First-principles data

cubic Ag in Fm$\bar{3}$m, no. 225, freestanding NW (wire axis ∥ [100], D = 1.55 nm), longitudinal transport at 300 K, 45 atoms per period by PBEsol on rescaled r2SCAN geometries (remark: not checked against measurements) => ballistic conductance G$_{b}$ 18.2 G₀, area-normalized ballistic conductance 0.764 ×10¹⁵ S/m², ballistic conductance per unit area relative to bulk 0.878, conductivity ratio σ/σ$_{bulk}$ assuming equal, constant relaxation times 0.709
cubic Rh in Fm$\bar{3}$m, no. 225, freestanding NW (wire axis ∥ [110], D = 0.96 nm), longitudinal transport at 300 K, 14 atoms per period by r2SCAN (remark: not checked against measurements; magnetic here, unlike the bulk, perhaps spuriously; functionals differ widely on its moments) => ballistic conductance G$_{b}$ 15.5 G₀, area-normalized ballistic conductance 1.67 ×10¹⁵ S/m², ballistic conductance per unit area relative to bulk 0.722, conductivity ratio σ/σ$_{bulk}$ assuming equal, constant relaxation times 0.569, majority-spin fraction of the ballistic conductance 55 %
orthorhombic NiSi in Pnma, no. 62, freestanding NW (wire axis ∥ [100], D = 1.19 nm), 48 atoms/cell, cell formula Ni$_{24}$Si$_{24}$, 300 K, I ∥ wire axis by RPBE on rescaled r2SCAN geometries (remark: not checked against measurements) => ballistic conductance for a Fermi level shift of -0.2 eV 4.45 G₀, ballistic conductance for a Fermi level shift of -0.1 eV 4.81 G₀, ballistic conductance for a Fermi level shift of +0.1 eV 4.19 G₀, ballistic conductance for a Fermi level shift of +0.2 eV 5.47 G₀
cubic Mo$_{3}$Si in Pm$\bar{3}$n, no. 223, freestanding NW (wire axis ∥ [100], D = 0.55 nm), 8 atoms/cell, cell formula Mo$_{6}$Si$_{2}$, 300 K, I ∥ wire axis by PBEsol on rescaled r2SCAN geometries (remark: not checked against measurements; very sensitive to the Fermi level) => ballistic conductance for a Fermi level shift of -0.2 eV 4.05 G₀, ballistic conductance for a Fermi level shift of -0.1 eV 2.31 G₀, ballistic conductance for a Fermi level shift of +0.1 eV 3.17 G₀, ballistic conductance for a Fermi level shift of +0.2 eV 2.34 G₀
hexagonal TaN in P$\bar{6}$m2, no. 187, freestanding NW (wire axis ∥ [10$\bar{1}$0], D = 0.46 nm), 8 atoms/cell, cell formula Ta$_{4}$N$_{4}$, 300 K, I ∥ wire axis by r2SCAN (remark: not checked against measurements; partly reconstructed from the ideal cut) => ballistic conductance for a Fermi level shift of -0.2 eV 0.0065 G₀, ballistic conductance for a Fermi level shift of -0.1 eV 0.0001 G₀, ballistic conductance for a Fermi level shift of +0.1 eV 0.0002 G₀, ballistic conductance for a Fermi level shift of +0.2 eV 0.0110 G₀
Al3Sc in Pm-3m, free-standing 1.55 nm diameter [110] nanowire, 64 atoms per repeat, as Al48Sc16, 300 K, current along the wire by RPBE on rescaled r2SCAN geometries (remark: not checked against measurements) => ballistic conductance G$_{b}$ 7.33 G₀, area-normalized ballistic conductance 0.293 ×10¹⁵ S/m², ballistic conductance per unit area relative to bulk 0.522, conductivity ratio σ/σ$_{bulk}$ assuming equal, constant relaxation times 0.216
cubic Mo$_{3}$Al in Pm$\bar{3}$n, no. 223, freestanding NW (wire axis ∥ [111], D = 0.42 nm), 8 atoms/cell, cell formula Al$_{2}$Mo$_{6}$, 300 K, I ∥ wire axis by RPBE on rescaled r2SCAN geometries (remark: not checked against measurements; partly reconstructed from the ideal cut; functionals differ widely on its moments; its moments gain little, and may vanish with more k-points) => ballistic conductance for a Fermi level shift of -0.2 eV 1.03 G₀, ballistic conductance for a Fermi level shift of -0.1 eV 0.811 G₀, ballistic conductance for a Fermi level shift of +0.1 eV 0.811 G₀, ballistic conductance for a Fermi level shift of +0.2 eV 1.27 G₀
tetragonal CuAl$_{2}$ in I4/mcm, no. 140, freestanding NW (wire axis ∥ [110], D = 0.95 nm), 42 atoms/cell, cell formula Al$_{28}$Cu$_{14}$, 300 K, I ∥ wire axis by RPBE on rescaled r2SCAN geometries (remark: not checked against measurements) => ballistic conductance for a Fermi level shift of -0.2 eV 4.32 G₀, ballistic conductance for a Fermi level shift of -0.1 eV 4.67 G₀, ballistic conductance for a Fermi level shift of +0.1 eV 3.99 G₀, ballistic conductance for a Fermi level shift of +0.2 eV 3.58 G₀
orthorhombic PtSi in Pnma, no. 62, freestanding NW (wire axis ∥ [100], D = 0.45 nm), 6 atoms/cell, cell formula Pt$_{3}$Si$_{3}$, 300 K, I ∥ wire axis by r2SCAN (remark: not checked against measurements; partly reconstructed from the ideal cut; gapped, so only thermal carriers conduct and the value is very unsure) => ballistic conductance G$_{b}$ 0.0002 G₀, area-normalized ballistic conductance 0.0001 ×10¹⁵ S/m², ballistic conductance per unit area relative to bulk 0.0003, conductivity ratio σ/σ$_{bulk}$ assuming equal, constant relaxation times 0.000
tetragonal WSi$_{2}$ in I4/mmm, no. 139, freestanding NW (wire axis ∥ [001], D = 0.63 nm), 18 atoms/cell, cell formula W$_{6}$Si$_{12}$, 300 K, I ∥ wire axis by r2SCAN (remark: not checked against measurements) => ballistic conductance for a Fermi level shift of -0.2 eV 2.43 G₀, ballistic conductance for a Fermi level shift of -0.1 eV 2.96 G₀, ballistic conductance for a Fermi level shift of +0.1 eV 1.71 G₀, ballistic conductance for a Fermi level shift of +0.2 eV 1.91 G₀
cubic CoSi$_{2}$ in Fm$\bar{3}$m, no. 225, freestanding NW (wire axis ∥ [110], D = 1.63 nm), 63 atoms/cell, cell formula Co$_{21}$Si$_{42}$, 300 K, I ∥ wire axis by PBEsol on rescaled r2SCAN geometries (remark: not checked against measurements; the k-mesh may miscount a channel) => ballistic conductance G$_{b}$ 15.5 G₀, area-normalized ballistic conductance 0.574 ×10¹⁵ S/m², ballistic conductance per unit area relative to bulk 0.714, conductivity ratio σ/σ$_{bulk}$ assuming equal, constant relaxation times 0.434
hexagonal MoP in P$\bar{6}$m2, no. 187, freestanding NW (wire axis ∥ [0001], D = 0.76 nm), 10 atoms/cell, cell formula Mo$_{5}$P$_{5}$, 300 K, I ∥ wire axis by PBEsol on rescaled r2SCAN geometries (remark: not checked against measurements; functionals differ widely on its moments) => ballistic conductance for a Fermi level shift of -0.2 eV 3.86 G₀, ballistic conductance for a Fermi level shift of -0.1 eV 3.55 G₀, ballistic conductance for a Fermi level shift of +0.1 eV 2.55 G₀, ballistic conductance for a Fermi level shift of +0.2 eV 2.55 G₀